| formula | symmetry | system | theory | remark | result |
|---|---|---|---|---|---|
| KAuI2 | C2/m | - | PBEsol | - | harmonic average of the effective mass of holes over crystal directions 1.256 m₀; arithmetic mean of the Voigt and Reuss shear moduli 4.24 GPa; Young's modulus (Voigt–Reuss–Hill average) 10.44 GPa; Poisson's ratio νH in the Hill approximation 0.232; polycrystalline longitudinal elastic wave velocity vl 1.554 km/s |
| Ga2Al2As3Sb | C2 | - | PBEsol | without LO-TO splitting | highest optical phonon frequency at Γ 348 cm^-1 |
| La2CuAu | Amm2 | - | PBEsol | - | volume per atom 25.4 Å³ per atom |
| NbSi2C3 | P3m1 | - | PET-OMat-S (machine-learned potential) | - | lowest q = 0 optical phonon frequency ν_opt (minus sign if imaginary) 125.2 cm^-1 |
| PtRuNi2Si2 | P4mm | - | vdW-DF-C09 | - | calculated band gap 0.00 eV |
| ordered Nb0.5Ta0.5 | Cmmm | - | r²SCAN+D3(BJ) | - | calculated band gap 0.00 eV |
| LiBaSrCuO4 | Pmmm | - | MS-PBEl | doubtful | electron effective mass m* 1.39 m₀ |
| TiRh2 | Cmmm | - | PET-OMat-S (machine-learned potential) | - | formation energy from the elements -0.69 eV atom⁻¹ |
| Au6AgPd | Cmmm | - | PET-MAD-S 1.6 (machine-learned potential) | - | formation energy from the elements -0.06 eV atom⁻¹ |
| InGa3PSb3 | P3m1 | -2% uniaxial deformation along [1-100] | r²SCAN+rVV10 | - | average DOS within approximately ±0.2 eV of the Fermi level 0.068 states/eV per atom; E_strained − E_unstrained 2.793 meV per atom; uniaxial stress (tension positive) -1.601 GPa |
| Zn2Sn2AsBiSb2 | C2 | - | SevenNet-l3i5 (machine-learned potential) | - | formation energy from the elements -0.06 eV atom⁻¹ |
| Hf2TiMnAl3 | P6mm | - | SCAN | doubtful | average DOS within approximately ±0.4 eV of the Fermi level 0.560 states/eV per atom; spin polarisation of the electronic states near the Fermi level 31.00 %; maximum spin magnetic moment on a single atom 3.300 μ_B |